First-principles data

When non-crystalline Ga0.2Ge0.14Si0.16S0.5 is calculated with r2SCAN+rVV10 (remark: a learned potential made the glass; this method failed its lab check; its conductivities tend to be low), the Allen-Feldman thermal conductivity (600 K) is 0.281 W/(m K). We ran r2SCAN+rVV10 on non-crystalline Hf0.49Sc0.35La0.16O1.745 (remark: a learned potential made the glass; this method failed its lab check; its conductivities tend to be low) and found that its Allen-Feldman thermal conductivity (600 K) is 0.954 W/(m K). We ran r2SCAN+rVV10 on non-crystalline In0.88Al0.06Si0.06O1.53 (remark: a learned potential made the glass; this method failed its lab check; its conductivities tend to be low) and found that its Allen-Feldman thermal conductivity (100 K) is 0.427 W/(m K), its Allen-Feldman thermal conductivity (150 K) is 0.557 W/(m K), its Allen-Feldman thermal conductivity (200 K) is 0.645 W/(m K), its Allen-Feldman thermal conductivity (250 K) is 0.705 W/(m K), its Allen-Feldman thermal conductivity (400 K) is 0.794 W/(m K) and its Allen-Feldman thermal conductivity (500 K) is 0.820 W/(m K). When non-crystalline Ge0.22Sb0.2Te0.33Se0.25 is calculated with r2SCAN+rVV10 (remark: a learned potential made the glass; this method failed its lab check; its conductivities tend to be low), the Allen-Feldman thermal conductivity (100 K) is 0.143 W/(m K), the Allen-Feldman thermal conductivity (150 K) is 0.150 W/(m K), the Allen-Feldman thermal conductivity (200 K) is 0.153 W/(m K), the Allen-Feldman thermal conductivity (250 K) is 0.154 W/(m K), the Allen-Feldman thermal conductivity (400 K) is 0.155 W/(m K) and the Allen-Feldman thermal conductivity (500 K) is 0.156 W/(m K). When amorphous Al50Ti50 oxide is calculated with r2SCAN+rVV10 (remark: a learned potential made the glass; this method failed its lab check; its conductivities tend to be low), the Allen-Feldman thermal conductivity (600 K) is 1.64 W/(m K). We ran r2SCAN+rVV10 on non-crystalline Ag–Sb–Te (25 at.% Ag, 25 at.% Sb and 50 at.% Te) (remark: a learned potential made the glass; this method failed its lab check; its conductivities tend to be low) and found that its Allen-Feldman thermal conductivity (600 K) is 0.177 W/(m K). We ran r2SCAN+rVV10 on non-crystalline As0.26Te0.4Se0.34 (remark: a learned potential made the glass; this method failed its lab check; its conductivities tend to be low) and found that its Allen-Feldman thermal conductivity (600 K) is 0.136 W/(m K). We ran r2SCAN+rVV10 on non-crystalline Zn0.5Ge0.25W0.2Al0.05O1.675 (remark: a learned potential made the glass; this method failed its lab check; its conductivities tend to be low) and found that its Allen-Feldman thermal conductivity (600 K) is 0.679 W/(m K). When non-crystalline Al0.34Ge0.31Si0.3Sr0.05O1.78 is calculated with r2SCAN+rVV10 (remark: a learned potential made the glass; this method failed its lab check; its conductivities tend to be low), the Allen-Feldman thermal conductivity (100 K) is 0.402 W/(m K), the Allen-Feldman thermal conductivity (150 K) is 0.548 W/(m K), the Allen-Feldman thermal conductivity (200 K) is 0.647 W/(m K), the Allen-Feldman thermal conductivity (250 K) is 0.717 W/(m K), the Allen-Feldman thermal conductivity (400 K) is 0.837 W/(m K) and the Allen-Feldman thermal conductivity (500 K) is 0.878 W/(m K). We ran r2SCAN+rVV10 on non-crystalline Sn0.14Ge0.23Te0.32Se0.31 (remark: a learned potential made the glass; this method failed its lab check; its conductivities tend to be low) and found that its Allen-Feldman thermal conductivity (600 K) is 0.151 W/(m K). When non-crystalline Sn0.75Al0.17In0.08O1.875 is calculated with r2SCAN+rVV10 (remark: a learned potential made the glass; this method failed its lab check; its conductivities tend to be low), the Allen-Feldman thermal conductivity (100 K) is 0.413 W/(m K), the Allen-Feldman thermal conductivity (150 K) is 0.560 W/(m K), the Allen-Feldman thermal conductivity (200 K) is 0.666 W/(m K), the Allen-Feldman thermal conductivity (250 K) is 0.742 W/(m K), the Allen-Feldman thermal conductivity (400 K) is 0.865 W/(m K) and the Allen-Feldman thermal conductivity (500 K) is 0.903 W/(m K). We ran r2SCAN+rVV10 on non-crystalline AlSiOxNy (Al:Si = 68:32, O:N = 69:31) (remark: a learned potential made the glass; this method failed its lab check; its conductivities tend to be low) and found that its Allen-Feldman thermal conductivity (100 K) is 0.531 W/(m K), its Allen-Feldman thermal conductivity (150 K) is 0.845 W/(m K), its Allen-Feldman thermal conductivity (200 K) is 1.08 W/(m K), its Allen-Feldman thermal conductivity (250 K) is 1.26 W/(m K), its Allen-Feldman thermal conductivity (400 K) is 1.56 W/(m K) and its Allen-Feldman thermal conductivity (500 K) is 1.66 W/(m K). We ran r2SCAN+rVV10 on amorphous Al39Si35Ba26 oxide (remark: a learned potential made the glass; this method failed its lab check; its conductivities tend to be low) and found that its Allen-Feldman thermal conductivity (100 K) is 0.359 W/(m K), its Allen-Feldman thermal conductivity (150 K) is 0.489 W/(m K), its Allen-Feldman thermal conductivity (200 K) is 0.580 W/(m K), its Allen-Feldman thermal conductivity (250 K) is 0.645 W/(m K), its Allen-Feldman thermal conductivity (400 K) is 0.757 W/(m K) and its Allen-Feldman thermal conductivity (500 K) is 0.795 W/(m K). When amorphous Ta53Nb47 oxide is calculated with r2SCAN+rVV10 (remark: a learned potential made the glass; the cells have voids; this method failed its lab check; its conductivities tend to be low), the Allen-Feldman thermal conductivity (600 K) is 0.731 W/(m K). We ran r2SCAN+rVV10 on amorphous Ti62Ta23Sc10Zr5 oxide (remark: a learned potential made the glass; this method failed its lab check; its conductivities tend to be low) and found that its Allen-Feldman thermal conductivity (600 K) is 1.17 W/(m K). When amorphous Zr51Al30Y19 oxide is calculated with r2SCAN+rVV10 (remark: a learned potential made the glass; this method failed its lab check; its conductivities tend to be low), the Allen-Feldman thermal conductivity (100 K) is 0.466 W/(m K), the Allen-Feldman thermal conductivity (150 K) is 0.674 W/(m K), the Allen-Feldman thermal conductivity (200 K) is 0.826 W/(m K), the Allen-Feldman thermal conductivity (250 K) is 0.935 W/(m K), the Allen-Feldman thermal conductivity (400 K) is 1.11 W/(m K) and the Allen-Feldman thermal conductivity (500 K) is 1.16 W/(m K). We ran r2SCAN+rVV10 on non-crystalline Hf0.36Zr0.28Y0.2Sc0.16O1.82 (remark: a learned potential made the glass; this method failed its lab check; its conductivities tend to be low) and found that its Allen-Feldman thermal conductivity (600 K) is 1.04 W/(m K). We ran r2SCAN+rVV10 on non-crystalline HfYZrOxNy (Hf:Y:Zr = 50:33:17, O:N = 78:22) (remark: a learned potential made the glass; this method failed its lab check; its conductivities tend to be low) and found that its Allen-Feldman thermal conductivity (100 K) is 0.428 W/(m K), its Allen-Feldman thermal conductivity (150 K) is 0.589 W/(m K), its Allen-Feldman thermal conductivity (200 K) is 0.706 W/(m K), its Allen-Feldman thermal conductivity (250 K) is 0.789 W/(m K), its Allen-Feldman thermal conductivity (400 K) is 0.917 W/(m K) and its Allen-Feldman thermal conductivity (500 K) is 0.956 W/(m K). We ran r2SCAN+rVV10 on non-crystalline Al0.53Y0.47O1.5 (remark: a learned potential made the glass; this method failed its lab check; its conductivities tend to be low) and found that its Allen-Feldman thermal conductivity (100 K) is 0.450 W/(m K), its Allen-Feldman thermal conductivity (150 K) is 0.647 W/(m K), its Allen-Feldman thermal conductivity (200 K) is 0.791 W/(m K), its Allen-Feldman thermal conductivity (250 K) is 0.893 W/(m K), its Allen-Feldman thermal conductivity (400 K) is 1.06 W/(m K) and its Allen-Feldman thermal conductivity (500 K) is 1.11 W/(m K). When amorphous Si80Ge12P8 oxide is calculated with r2SCAN+rVV10 (remark: a learned potential made the glass; the cells have voids; this method failed its lab check; its conductivities tend to be low), the Allen-Feldman thermal conductivity (100 K) is 0.419 W/(m K), the Allen-Feldman thermal conductivity (150 K) is 0.568 W/(m K), the Allen-Feldman thermal conductivity (200 K) is 0.669 W/(m K), the Allen-Feldman thermal conductivity (250 K) is 0.741 W/(m K), the Allen-Feldman thermal conductivity (400 K) is 0.871 W/(m K) and the Allen-Feldman thermal conductivity (500 K) is 0.919 W/(m K). When non-crystalline In0.37Hf0.25Ga0.2Zn0.18O1.535 is calculated with r2SCAN+rVV10 (remark: a learned potential made the glass; this method failed its lab check; its conductivities tend to be low), the Allen-Feldman thermal conductivity (600 K) is 0.886 W/(m K). We ran r2SCAN+rVV10 on amorphous Zn78Ga12Al10 oxide (remark: a learned potential made the glass; this method failed its lab check; its conductivities tend to be low) and found that its Allen-Feldman thermal conductivity (100 K) is 0.460 W/(m K), its Allen-Feldman thermal conductivity (150 K) is 0.583 W/(m K), its Allen-Feldman thermal conductivity (200 K) is 0.664 W/(m K), its Allen-Feldman thermal conductivity (250 K) is 0.718 W/(m K), its Allen-Feldman thermal conductivity (400 K) is 0.801 W/(m K) and its Allen-Feldman thermal conductivity (500 K) is 0.825 W/(m K). We ran r2SCAN+rVV10 on non-crystalline H-Si-N (34 at.% Si and 28 at.% N, balance H, mass density 1.779 g cm⁻³) (remark: a learned potential made the glass; this method failed its lab check; its conductivities tend to be low) and found that its Allen-Feldman thermal conductivity (100 K) is 0.232 W/(m K), its Allen-Feldman thermal conductivity (150 K) is 0.324 W/(m K), its Allen-Feldman thermal conductivity (200 K) is 0.393 W/(m K), its Allen-Feldman thermal conductivity (250 K) is 0.448 W/(m K), its Allen-Feldman thermal conductivity (400 K) is 0.554 W/(m K) and its Allen-Feldman thermal conductivity (500 K) is 0.595 W/(m K). When non-crystalline Si–C–N (45 at.% Si, 25 at.% C and 30 at.% N, mass density 2.381 g cm⁻³) is calculated with r2SCAN+rVV10 (remark: a learned potential made the glass; this method failed its lab check; its conductivities tend to be low), the Allen-Feldman thermal conductivity (600 K) is 1.34 W/(m K). When non-crystalline Ta0.71Zr0.18Al0.06Si0.05O2.325 is calculated with r2SCAN+rVV10 (remark: a learned potential made the glass; this method failed its lab check; its conductivities tend to be low), the Allen-Feldman thermal conductivity (100 K) is 0.368 W/(m K), the Allen-Feldman thermal conductivity (150 K) is 0.496 W/(m K), the Allen-Feldman thermal conductivity (200 K) is 0.589 W/(m K), the Allen-Feldman thermal conductivity (250 K) is 0.657 W/(m K), the Allen-Feldman thermal conductivity (400 K) is 0.776 W/(m K) and the Allen-Feldman thermal conductivity (500 K) is 0.816 W/(m K). When non-crystalline Ta0.31Ti0.31Bi0.17Te0.21O2.07 is calculated with r2SCAN+rVV10 (remark: a learned potential made the glass; this method failed its lab check; its conductivities tend to be low), the Allen-Feldman thermal conductivity (600 K) is 0.777 W/(m K). When non-crystalline Si0.23As0.11Te0.08Se0.58 is calculated with r2SCAN+rVV10 (remark: a learned potential made the glass; this method failed its lab check; its conductivities tend to be low), the Allen-Feldman thermal conductivity (100 K) is 0.110 W/(m K), the Allen-Feldman thermal conductivity (150 K) is 0.119 W/(m K), the Allen-Feldman thermal conductivity (200 K) is 0.124 W/(m K), the Allen-Feldman thermal conductivity (250 K) is 0.128 W/(m K), the Allen-Feldman thermal conductivity (400 K) is 0.132 W/(m K) and the Allen-Feldman thermal conductivity (500 K) is 0.134 W/(m K). When non-crystalline Sn0.69In0.22Ga0.09O1.85 is calculated with r2SCAN+rVV10 (remark: a learned potential made the glass; this method failed its lab check; its conductivities tend to be low), the Allen-Feldman thermal conductivity (600 K) is 0.954 W/(m K). When non-crystalline Ge0.07Sb0.31Se0.12S0.5 is calculated with r2SCAN+rVV10 (remark: a learned potential made the glass; this method failed its lab check; its conductivities tend to be low), the Allen-Feldman thermal conductivity (100 K) is 0.144 W/(m K), the Allen-Feldman thermal conductivity (150 K) is 0.159 W/(m K), the Allen-Feldman thermal conductivity (200 K) is 0.167 W/(m K), the Allen-Feldman thermal conductivity (250 K) is 0.171 W/(m K), the Allen-Feldman thermal conductivity (400 K) is 0.176 W/(m K) and the Allen-Feldman thermal conductivity (500 K) is 0.178 W/(m K). We ran r2SCAN+rVV10 on amorphous Si15Sb9Te76 (remark: a learned potential made the glass; this method failed its lab check; its conductivities tend to be low) and found that its Allen-Feldman thermal conductivity (100 K) is 0.110 W/(m K), its Allen-Feldman thermal conductivity (150 K) is 0.114 W/(m K), its Allen-Feldman thermal conductivity (200 K) is 0.115 W/(m K), its Allen-Feldman thermal conductivity (250 K) is 0.116 W/(m K), its Allen-Feldman thermal conductivity (400 K) is 0.117 W/(m K) and its Allen-Feldman thermal conductivity (500 K) is 0.117 W/(m K). When non-crystalline C-H-Si (26 at.% H and 13 at.% Si, balance C, mass density 2.072 g cm⁻³) is calculated with r2SCAN+rVV10 (remark: a learned potential made the glass; this method failed its lab check; its conductivities tend to be low), the Allen-Feldman thermal conductivity (100 K) is 0.367 W/(m K), the Allen-Feldman thermal conductivity (150 K) is 0.570 W/(m K), the Allen-Feldman thermal conductivity (200 K) is 0.733 W/(m K), the Allen-Feldman thermal conductivity (250 K) is 0.860 W/(m K), the Allen-Feldman thermal conductivity (400 K) is 1.10 W/(m K) and the Allen-Feldman thermal conductivity (500 K) is 1.18 W/(m K). We ran r2SCAN+rVV10 on non-crystalline Si0.84Al0.1Mg0.06O1.89 (remark: a learned potential made the glass; this method failed its lab check; its conductivities tend to be low) and found that its Allen-Feldman thermal conductivity (600 K) is 1.15 W/(m K).